Calculated properties

Al2Mg2Se3Te2 (P-3m1)
functional: r2SCAN+rVV10
mean on site force constant (Mg): 63 N/m
mean on site force constant (Al): 161 N/m
mean on site force constant (Te): 119 N/m
mean on site force constant (Se): 103 N/m

Cu2BeGeSe4 (I-42m)
functional: r2SCAN
mean on site force constant (Cu): 76 N/m
mean on site force constant (Be): 96 N/m
mean on site force constant (Ge): 180 N/m
mean on site force constant (Se): 144 N/m

CuIn5Te8 (P-42m)
functional: r2SCAN+rVV10
mean on site force constant (Cu): 59 N/m
mean on site force constant (In): 112 N/m
mean on site force constant (Te): 99 N/m

AlCuS4Sn (Imma)
functional: r2SCAN
mean on site force constant (Cu): 58 N/m
mean on site force constant (Al): 127 N/m
mean on site force constant (Sn): 192 N/m
mean on site force constant (S): 148 N/m

LTB (Li2B4O7) (I41cd)
functional: r2SCAN
mean on site force constant (Li): 55 N/m
mean on site force constant (B): 614 N/m
mean on site force constant (O): 440 N/m

Tl2Mg(SeO4)2·6H2O (P21/c)
functional: r2SCAN
mean on site force constant (Tl): 27 N/m
mean on site force constant (Mg): 187 N/m
mean on site force constant (H): 259 N/m
mean on site force constant (Se): 929 N/m
mean on site force constant (O): 382 N/m

SrAuIn (Pnma)
functional: r2SCAN
mean on site force constant (Sr): 59 N/m
mean on site force constant (Au): 58 N/m
mean on site force constant (In): 74 N/m

RhZnZr4 (P4/mmm)
functional: r2SCAN
mean on site force constant (Zr): 140 N/m
mean on site force constant (Rh): 54 N/m
mean on site force constant (Zn): 73 N/m

Ba2CaO4Sr (P2/m)
functional: r2SCAN
mean on site force constant (Ba): 101 N/m
mean on site force constant (Sr): 119 N/m
mean on site force constant (Ca): 90 N/m
mean on site force constant (O): 74 N/m

BaO3Zn2 (Immm)
functional: r2SCAN
mean on site force constant (Ba): 101 N/m
mean on site force constant (Zn): 152 N/m
mean on site force constant (O): 133 N/m

B2Nb2Ru (P4/mnc)
functional: r2SCAN
mean on site force constant (Nb): 246 N/m
mean on site force constant (Ru): 221 N/m
mean on site force constant (B): 181 N/m

delafossite AgScO2 (R-3m)
functional: r2SCAN
mean on site force constant (Ag): 129 N/m
mean on site force constant (Sc): 238 N/m
mean on site force constant (O): 192 N/m

Ag2CaO12P4 (P4/nbm)
functional: r2SCAN
mean on site force constant (Ag): 61 N/m
mean on site force constant (Ca): 89 N/m
mean on site force constant (P): 998 N/m
mean on site force constant (O): 373 N/m

ScAsO4 (Cmcm)
functional: r2SCAN
mean on site force constant (Sc): 231 N/m
mean on site force constant (As): 792 N/m
mean on site force constant (O): 270 N/m

As2O7V (P21)
functional: r2SCAN+U
mean on site force constant (V): 367 N/m
mean on site force constant (As): 742 N/m
mean on site force constant (O): 278 N/m

NiSn(PO4)2 (P21/m)
functional: r2SCAN+U
mean on site force constant (Ni): 184 N/m
mean on site force constant (Sn): 429 N/m
mean on site force constant (P): 1000 N/m
mean on site force constant (O): 356 N/m

AgDySn (P63mc)
functional: r2SCAN
mean on site force constant (Dy): 97 N/m
mean on site force constant (Ag): 78 N/m
mean on site force constant (Sn): 120 N/m

novgorodovaite (Ca2(C2O4)Cl2·2H2O)
functional: r2SCAN
mean on site force constant (Ca): 110 N/m
mean on site force constant (H): 262 N/m
mean on site force constant (C): 877 N/m
mean on site force constant (O): 470 N/m
mean on site force constant (Cl): 57 N/m

KNaO (P4/nmm)
functional: r2SCAN
mean on site force constant (K): 42 N/m
mean on site force constant (Na): 74 N/m
mean on site force constant (O): 74 N/m

MoO2Sn (P2/c)
functional: r2SCAN+U+rVV10
mean on site force constant (Sn): 79 N/m
mean on site force constant (Mo): 339 N/m
mean on site force constant (O): 175 N/m

GaIrO6Y (P-31c)
functional: r2SCAN
mean on site force constant (Y): 157 N/m
mean on site force constant (Ga): 253 N/m
mean on site force constant (Ir): 770 N/m
mean on site force constant (O): 220 N/m

Sc2Te4V (Cm)
functional: r2SCAN+rVV10
mean on site force constant (Sc): 107 N/m
mean on site force constant (V): 94 N/m
mean on site force constant (Te): 101 N/m

La2Ti2O7 (C2/m)
functional: r2SCAN
mean on site force constant (La): 191 N/m
mean on site force constant (Ti): 544 N/m
mean on site force constant (O): 189 N/m

GeMgO4Zn (P4122)
functional: r2SCAN
mean on site force constant (Mg): 192 N/m
mean on site force constant (Zn): 156 N/m
mean on site force constant (Ge): 522 N/m
mean on site force constant (O): 239 N/m